DFT results

hydrogenated amorphous silicon carbide (SiC:H) with 42% H (modelled as Si40C44H60), reaction Si-Si + HCl → Si-Cl + H-Si of one molecule with one Si-Si bond, at one 2.4 Å bond picked for a low transition state, with the attacked Si bonded to 3 C and 1 Si, and the leaving Si to 3 C and 1 Si at angles of 96°, 101° and 118° to the bond by rev-vdW-DF2 on r²SCAN+rVV10 geometries (remark: barely checked against measurements; the glass is a bond-switching model; probably about 0.2 eV too low, to judge by coupled cluster on molecules) -> energy of the transition state with respect to the separated reactants (free molecule and glass) 0.29 eV, activation barrier ΔE‡ referenced to the molecule's most stable precursor state at the bond 0.56 eV
the reaction WOF4* → WF4* + O* on W(110) by r²SCAN+rVV10//rev-vdW-DF2 (remark: this method puts whole depositions too far uphill) -> reaction energy for separately adsorbed reactants and products -1.10 eV
diamond-cubic Ge, lattice vacancy (V_Ge), at the measured lattice, charge -1, spin 1/2, about Cs symmetry, nucleus: Ge with 4 Ge at 2.45 to 2.49 Å, 2.49 Å from the atom with the most spin by r²SCAN on HSE06 geometries (remark: probably depends on the cell's size; sensitive to the k-mesh; the isotropic part lacks core polarization) -> a_iso(⁷³Ge) -8.75 MHz, ⁷³Ge anisotropic hf coupling A_aniso (A∥ = A_iso + 2A_aniso) -1.20 MHz
removal of one neutral bromine atom from AsClBr2⁺ in vacuum to leave AsClBr⁺ by ωB97M-V//ωB97X-D3(BJ) (remark: not checked against measurements) -> 0 K dissociation energy 1.03 eV
Ir (space group Fm-3m), free-standing 1 nm diameter [100] nanowire, 21 atoms per repeat by PBEsol on rescaled r²SCAN geometries (remark: this method missed its lab check on elements' work functions) -> electron work function 5.22 eV
CoI2 (space group C2/m) by RPBE//rev-vdW-DF2 (remark: not checked against measurements; open d shells are described poorly without a U) -> formation energy per atom (from solid Co and I₂ gas) 0.02 eV/atom
amorphous Al2O3 with 7.2 OH per nm², surface O atom (bonded to 3 Al, and to Ti of the adsorbate; 1.8 Å below the adsorbate-free surface's top heavy atom) beside intact adsorbed TiF4, coverage 0.90 per nm² by r²SCAN+rVV10 (remark: one small patch, and a learned potential made the glass; the surface is metastable, as it has a lower form; partly dissociated, with a bond stretched by over 18%; a bond of the surface opens) -> shortest O–Al bond length 1.85 angstrom, max. O-Al bond distance 1.94 angstrom, surface–adsorbate O–Ti bond length 2.22 angstrom
amorphous indium gallium zinc oxide with an atomic ratio of In:Ga:Zn = 2:2:1, O atom (bonded to 1 In and 2 Ga; 3.94 Å from the defect) at interstitial H (charge -1; as H on metal; nearest metals Ga at 1.5 Å, Ga at 2.5 Å, In at 2.6 Å, In at 3.0 Å and In at 3.1 Å) by LAK on r²SCAN geometries (remark: such values missed their lab check; a learned potential made the glass; usually not the lowest form at this charge; includes a lasting rearrangement of the glass) -> ¹⁷O C_Q 3.00 MHz
thallium at the Σ7 (321)[-111] symmetric tilt grain boundary in fcc gold, lowest-energy site, one solute atom per 0.95 nm² by DFT (r2SCAN) -> nearest Au neighbour distance from the Tl solute 2.78 angstrom, Bader charge on the Tl solute atom 0.56 e, Voronoi cell volume of the Tl solute 20.5 Å³
gaseous ReMe, name: methylrhenium by PBE0-D3(BJ)//ωB97X-D3(BJ) (remark: not checked against measurements) -> adiabatic IE 6.91 eV, vertical electron affinity EA_v 0.45 eV, electron affinity (adiabatic) 0.54 eV, anion VDE 0.72 eV
reaction Al(acac)(CH3)* → Al(acac)* + CH3* on Al-terminated RuAl(100), acac: acetylacetonate by harmonic transition-state theory on r²SCAN+rVV10//rev-vdW-DF2 (remark: the same calculation in rev-vdW-DF2 missed its lab check on barriers) -> log10 k_fwd (s⁻¹) at 200 °C -6.1, log10 k_fwd (s⁻¹) at 300 °C -2.8, log10 k_fwd (s⁻¹) at 400 °C -0.5, base-10 logarithm of the per-site reverse rate constant in s⁻¹ at 300 °C and unit coverages 6.7
reduced-density amorphous InGaZnO4 (ρ = 5.24 g cm⁻³), Zn atom (bonded to 4 O; 3.73 Å from the defect) at an O vacancy (charge 0; the missing O was bonded to 1 In, 1 Ga and 2 Zn; nearest metals Ga at 1.5 Å, In at 1.9 Å, Zn at 2.4 Å, Zn at 2.5 Å and Zn at 3.6 Å) by HSE06 on r²SCAN geometries (remark: such values missed their lab check; a learned potential made the glass) -> electric quadrupole interaction constant C_Q(⁶⁷Zn) -25.4 MHz